First-principles data

When the (0 0 1) surface plane of MnS₂ (space group Pa3̄) (thickness t = 10.9 Å) is calculated with PBEsol, the avg. NN distance r_NN is 2.225 angstrom, the film thickness (nucleus to nucleus) is 9.741 angstrom and the shortest interatomic distance is 2.215 angstrom.